DFT results

* amorphous ternary oxide containing indium and zinc in a mole ratio of 1 to 1, Zn atom (neighbours O at 1.85, 1.86, 2.13 and 2.15 Å; nearest metal Zn at 2.77 Å; 2.11 Å from the defect) at an O vacancy (charge +2; the missing O was bonded to 1 In and 2 Zn; nearest metals Zn at 2.0 Å, Zn at 2.1 Å, In at 2.2 Å, Zn at 3.4 Å and Zn at 3.6 Å): r²SCAN (remark: not checked against measurements; a learned potential made the glass; without the cell's charged background, about 0.2 eV higher per unit of positive charge; with the core hole its sign may differ) initial-state Zn 1s binding-energy shift (relative to its element's mean in the defect-free film) 0.51 eV, initial-state Zn 1s binding-energy shift (relative to the same atom without the defect) 0.81 eV
* amorphous ternary oxide containing gallium and zinc in a mole ratio of 1 to 2, Zn atom (bonded to 4 O; 2.86 Å from the defect) at interstitial H (charge -1; as H on metal; nearest metals Ga at 1.6 Å, Zn at 2.9 Å, Zn at 3.1 Å, Ga at 3.2 Å and Zn at 3.4 Å): r²SCAN (remark: not checked against measurements; a learned potential made the glass; usually not the lowest form at this charge; without the cell's charged background, about 0.2 eV higher per unit of positive charge; with the core hole its sign may differ) initial-state Zn 1s binding-energy shift (relative to its element's mean in the defect-free film) -0.14 eV, initial-state Zn 1s binding-energy shift (relative to the same atom without the defect) 0.08 eV
* amorphous multicomponent oxide with In, Ga and Zn cations in a mole ratio of 2:1:3, Zn atom (neighbours O at 1.97, 2.02 and 2.04 Å; H at 1.70 Å; nearest metal Zn at 2.99 Å; 1.7 Å from the defect) at two interstitial H from a split H2 (charge 0; as one H on metal and a hydroxyl; the metals nearest to either H are Zn at 1.7 Å, Zn at 1.8 Å, Zn at 2.2 Å, In at 2.6 Å and In at 2.8 Å): r²SCAN (remark: not checked against measurements; a learned potential made the glass; with the core hole its sign may differ) initial-state Zn 1s binding-energy shift (relative to its element's mean in the defect-free film) 0.34 eV, initial-state Zn 1s binding-energy shift (relative to the same atom without the defect) 0.10 eV
* amorphous Ga-Zn oxide (Ga:Zn = 1:5), Zn atom (neighbours O at 1.89, 1.92, 1.97 and 2.03 Å; nearest metal Zn at 2.81 Å), defect-free, quenched sample 3: r²SCAN (remark: not checked against measurements; a learned potential made the glass) initial-state Zn 1s binding-energy shift (relative to its element's mean in the defect-free film) -0.69 eV
* amorphous multicomponent oxide with In, Ga and Zn cations in a mole ratio of 1:3:2, Zn atom (bonded to 4 O; 3.75 Å from the defect) at an O vacancy holding one H (charge +1; as H on metal; the missing O was bonded to 2 In and 1 Ga; nearest metals In at 1.9 Å, In at 2.1 Å, Ga at 2.8 Å, Zn at 3.3 Å and Ga at 3.4 Å): r²SCAN (remark: not checked against measurements; a learned potential made the glass; without the cell's charged background, about 0.2 eV higher per unit of positive charge; with the core hole its sign may differ) initial-state Zn 1s binding-energy shift (relative to its element's mean in the defect-free film) 0.20 eV, initial-state Zn 1s binding-energy shift (relative to the same atom without the defect) 0.18 eV
* amorphous multicomponent oxide with In, Ga and Zn cations in a mole ratio of 5:1:3, Zn atom (bonded to 4 O; 3.91 Å from the defect) at an O vacancy (charge +2; the missing O was bonded to 1 In and 3 Zn; nearest metals Zn at 2.2 Å, In at 2.2 Å, Zn at 2.3 Å, Zn at 2.3 Å and In at 2.8 Å): r²SCAN (remark: not checked against measurements; a learned potential made the glass; without the cell's charged background, about 0.2 eV higher per unit of positive charge; with the core hole its sign may differ) initial-state Zn 1s binding-energy shift (relative to its element's mean in the defect-free film) 0.38 eV, initial-state Zn 1s binding-energy shift (relative to the same atom without the defect) 0.35 eV
* amorphous multicomponent oxide with In, Ga and Zn cations in a mole ratio of 1:1:4, Zn atom (bonded to 4 O; 3.35 Å from the defect) at an O vacancy with one H 2.1 Å away (charge -1; as H on metal; the missing O was bonded to 1 Ga and 2 Zn; the metals nearest to the vacant site are Ga at 1.5 Å, Zn at 1.6 Å, Zn at 1.9 Å, Ga at 3.3 Å and Zn at 3.4 Å): r²SCAN (remark: not checked against measurements; a learned potential made the glass; it may ionize in a larger cell; metals trap two of the electrons, and in HSE06 such forms are almost never as stable as charge +1; without the cell's charged background, about 0.2 eV higher per unit of positive charge; with the core hole its sign may differ) initial-state Zn 1s binding-energy shift (relative to its element's mean in the defect-free film) 0.24 eV, initial-state Zn 1s binding-energy shift (relative to the same atom without the defect) 0.03 eV
* amorphous ternary oxide containing indium and zinc in a mole ratio of 1 to 3, Zn atom (with a share of the trapped electrons; neighbours O at 2.00, 2.09 and 2.14 Å; nearest metal Zn at 2.47 Å; 1.85 Å from the defect) at an O vacancy holding one H (charge -1; as H on metal; the missing O was bonded to 1 In and 3 Zn; nearest metals Zn at 1.5 Å, Zn at 1.9 Å, In at 2.2 Å, Zn at 2.7 Å and Zn at 2.9 Å): r²SCAN (remark: not checked against measurements; a learned potential made the glass; it may ionize in a larger cell; metals trap two of the electrons, and in HSE06 such forms are almost never as stable as charge +1; without the cell's charged background, about 0.2 eV higher per unit of positive charge; with the core hole its sign may differ) initial-state Zn 1s binding-energy shift (relative to its element's mean in the defect-free film) 0.88 eV, initial-state Zn 1s binding-energy shift (relative to the same atom without the defect) 0.36 eV
* amorphous ternary oxide containing indium and zinc in a mole ratio of 1 to 2, Zn atom (bonded to 4 O; 3.51 Å from the defect) at an O vacancy with one H 2.4 Å away (charge -1; as H on metal; the missing O was bonded to 2 In and 2 Zn; the metals nearest to the vacant site are In at 1.8 Å, Zn at 2.2 Å, In at 2.4 Å, Zn at 2.4 Å and Zn at 3.5 Å): r²SCAN (remark: not checked against measurements; a learned potential made the glass; it may ionize in a larger cell; metals trap two of the electrons, and in HSE06 such forms are almost never as stable as charge +1; without the cell's charged background, about 0.2 eV higher per unit of positive charge; with the core hole its sign may differ) initial-state Zn 1s binding-energy shift (relative to its element's mean in the defect-free film) -0.06 eV, initial-state Zn 1s binding-energy shift (relative to the same atom without the defect) 0.05 eV
* amorphous multicomponent oxide with In, Ga and Zn cations in a mole ratio of 5:1:6, Zn atom (bonded to 4 O; 3.32 Å from the defect) (the higher in shift of 2 such) at an O vacancy holding one H (charge -1; as H on metal; the missing O was bonded to 2 In and 1 Ga; nearest metals Ga at 1.6 Å, In at 1.7 Å, In at 2.4 Å, Zn at 3.3 Å and Zn at 3.7 Å): r²SCAN (remark: not checked against measurements; a learned potential made the glass; it may ionize in a larger cell; metals trap two of the electrons, and in HSE06 such forms are almost never as stable as charge +1; without the cell's charged background, about 0.2 eV higher per unit of positive charge; with the core hole its sign may differ) initial-state Zn 1s binding-energy shift (relative to its element's mean in the defect-free film) 0.17 eV, initial-state Zn 1s binding-energy shift (relative to the same atom without the defect) 0.02 eV
* amorphous ternary oxide containing indium and zinc in a mole ratio of 1 to 5, Zn atom (bonded to 4 O; to 5 O without the defect; 2.40 Å from the defect) at an O vacancy (charge +2; the missing O was bonded to 2 In and 2 Zn; nearest metals Zn at 2.3 Å, Zn at 2.4 Å, In at 2.4 Å, In at 2.7 Å and Zn at 2.9 Å): r²SCAN (remark: not checked against measurements; a learned potential made the glass; without the cell's charged background, about 0.2 eV higher per unit of positive charge; with the core hole its sign may differ) initial-state Zn 1s binding-energy shift (relative to its element's mean in the defect-free film) 0.12 eV, initial-state Zn 1s binding-energy shift (relative to the same atom without the defect) 0.55 eV
* amorphous ternary oxide containing gallium and zinc in a mole ratio of 5 to 1, Zn atom (bonded to 4 O; 3.82 Å from the defect) at an O vacancy holding two H (charge 0; as two H on metals; the missing O was bonded to 3 Ga; nearest metals Ga at 1.9 Å, Ga at 2.1 Å, Ga at 2.6 Å, Ga at 3.0 Å and Ga at 3.4 Å): r²SCAN (remark: not checked against measurements; a learned potential made the glass; with the core hole its sign may differ) initial-state Zn 1s binding-energy shift (relative to its element's mean in the defect-free film) 0.42 eV, initial-state Zn 1s binding-energy shift (relative to the same atom without the defect) -0.05 eV
* amorphous ternary oxide containing indium and zinc in a mole ratio of 2 to 1, Zn atom (neighbours O at 2.00, 2.01, 2.13 and 2.32 Å; H at 1.74 Å; nearest metal In at 3.11 Å; 1.74 Å from the defect) at an O vacancy with one H 3.3 Å away (charge -1; as H on metal; the missing O was bonded to 3 In and 1 Zn; the metals nearest to the vacant site are In at 1.8 Å, In at 1.9 Å, In at 2.0 Å, In at 3.4 Å and In at 3.5 Å): r²SCAN (remark: not checked against measurements; a learned potential made the glass; metals trap two of the electrons, and in HSE06 such forms are almost never as stable as charge +1; without the cell's charged background, about 0.2 eV higher per unit of positive charge; with the core hole its sign may differ) initial-state Zn 1s binding-energy shift (relative to its element's mean in the defect-free film) 0.44 eV, initial-state Zn 1s binding-energy shift (relative to the same atom without the defect) 0.49 eV
* amorphous ternary oxide containing gallium and zinc in a mole ratio of 1 to 1, Zn atom (bonded to 4 O; to 5 O without the defect; 2.87 Å from the defect) at interstitial H (charge +1; as a hydroxyl; nearest metals Ga at 2.4 Å, Zn at 2.6 Å, Ga at 2.7 Å, Zn at 2.9 Å and Ga at 3.1 Å): r²SCAN (remark: not checked against measurements; a learned potential made the glass; without the cell's charged background, about 0.2 eV higher per unit of positive charge; with the core hole its sign may differ) initial-state Zn 1s binding-energy shift (relative to its element's mean in the defect-free film) -0.01 eV, initial-state Zn 1s binding-energy shift (relative to the same atom without the defect) 0.06 eV
* amorphous ternary oxide containing gallium and zinc in a mole ratio of 2 to 1, Zn atom (bonded to 4 O; 3.54 Å from the defect) at interstitial H (charge +1; as a hydroxyl; nearest metals Ga at 2.5 Å, Zn at 2.6 Å, Ga at 3.2 Å, Zn at 3.3 Å and Ga at 3.3 Å): r²SCAN (remark: not checked against measurements; a learned potential made the glass; includes a lasting rearrangement of the glass; without the cell's charged background, about 0.2 eV higher per unit of positive charge; with the core hole its sign may differ) initial-state Zn 1s binding-energy shift (relative to its element's mean in the defect-free film) 0.91 eV, initial-state Zn 1s binding-energy shift (relative to the same atom without the defect) 0.00 eV
* amorphous multicomponent oxide with In, Ga and Zn cations in a mole ratio of 1:3:6, Zn atom (bonded to 4 O; 3.48 Å from the defect) at an O vacancy (charge +2; the missing O was bonded to 1 In, 1 Ga and 2 Zn; nearest metals Ga at 2.2 Å, Zn at 2.2 Å, Zn at 2.3 Å, In at 2.5 Å and Zn at 2.9 Å): r²SCAN (remark: not checked against measurements; a learned potential made the glass; without the cell's charged background, about 0.2 eV higher per unit of positive charge; with the core hole its sign may differ) initial-state Zn 1s binding-energy shift (relative to its element's mean in the defect-free film) 0.39 eV, initial-state Zn 1s binding-energy shift (relative to the same atom without the defect) 0.23 eV
* amorphous InGaZnO4 (cooled at 270 K/ps), Zn atom (bonded to 4 O; 2.93 Å from the defect) at an O vacancy with one H 4.6 Å away (charge +1; as H on metal; the missing O was bonded to 1 In and 3 Zn; the metals nearest to the vacant site are Zn at 1.9 Å, Zn at 2.3 Å, In at 2.6 Å, Zn at 2.9 Å and Ga at 3.2 Å): r²SCAN (remark: not checked against measurements; a learned potential made the glass; includes a lasting rearrangement of the glass; without the cell's charged background, about 0.2 eV higher per unit of positive charge; with the core hole its sign may differ) initial-state Zn 1s binding-energy shift (relative to its element's mean in the defect-free film) 0.34 eV, initial-state Zn 1s binding-energy shift (relative to the same atom without the defect) 0.00 eV